DFT results

Crystal & Space group & System & Functional & E$_{vac}$ − E$_F$ [eV] \\
\hline
ScGe & Pnma & (001) surface, 8.1 Å film & WC & 3.4 \\